Calculated properties

Crystal  Functional  Remark  Eth (thermochemical, 0 K) [eV]
gas-phase dissociative electron attachment e⁻ + SeCl(NMe2) → Se(NMe2)⁻ + Cl  PBE0-D3(BJ)//ωB97X-D3(BJ)  not checked against measurements  1.26
gas-phase dissociative ionization e⁻ + HfEtCl → HfEt + Cl⁺ + 2 e⁻  CCSD(T)//ωB97X-D3(BJ)  not checked against measurements; the spin-orbit correction may lower a closed shell slightly too much  18.20
the gas-phase ion-pair formation e⁻ + AlMe2(OMe) → AlMe(OMe)⁺ + CH3⁻ + e⁻  r2SCAN-D4//ωB97X-D3(BJ)  not checked against measurements  9.90
the gas-phase dissociative electron attachment e⁻ + GaEt2Cl → GaEtCl⁻ + C2H5  PBE0-D3(BJ)//ωB97X-D3(BJ)  not checked against measurements  1.06
electron-attachment-induced PH3 loss from gas-phase Ni(CO)3(PH3) giving Ni(CO)3⁻  PBE0-D3(BJ)//ωB97X-D3(BJ)  not checked against measurements; the double hybrid and the other functionals disagree  -0.23
the gas-phase ion-pair formation e⁻ + RhCl(OH) → Rh(OH)⁺ + Cl⁻ + e⁻  B2GP-PLYP-D3(BJ)//ωB97X-D3(BJ)  not checked against measurements; a ground state's spin is unsure  8.34
gas-phase ion-pair formation e⁻ + RuCpEt(CO)2 → RuCpEt(CO)⁻ (rearranged) + CO⁺ + e⁻  B2GP-PLYP-D3(BJ)//ωB97X-D3(BJ)  not checked against measurements  15.02
the gas-phase dissociative electron attachment e⁻ + PMe3 → PMe2 + CH3⁻  ωB97M-V//ωB97X-D3(BJ)  not checked against measurements  3.10